Computed values

- MgGa2Te4 (I422): r2SCAN+D3(BJ) computed direct band gap 0.274 eV
- lead zinc sulfide (PbZnS2) (R-3m), pressure: 1.5 GPa: revTPSS computed direct band gap 1.006 eV
- barium lead aluminum oxide (BaPbAl4O8) (Pm): HSE06 computed direct band gap 5.832 eV
- rhombohedral Lu6UO12: HSE06 computed direct band gap 3.674 eV
- CdSnO2 (Pmm2), at 8 GPa: HSE06+D3(BJ) computed direct band gap 1.356 eV
- lanthanum scandium aluminum oxide (LaScAl2O6) (P-3m1), uniaxial strain ∥ [11-20]: +1%: PBE0 computed direct band gap 6.089 eV, median of the optical transition energies 11.86 eV
- ZnSeO4 (I41/a): PBE0 computed direct band gap 5.345 eV
- Lu2C3N6 (C2/m): HSE06 computed direct band gap 3.933 eV